Simulation summary

Task: estimate the RPBE result for N at the Σ11 (332)[1-10] symmetric tilt grain boundary in bcc Mo (one solute atom per 0.93 nm²) (remark: the same calculation in r2SCAN missed its lab check).
Answer: min E_seg vs. interstitial solute in bulk Mo (E_seg < 0: segregation favored) -2.09 eV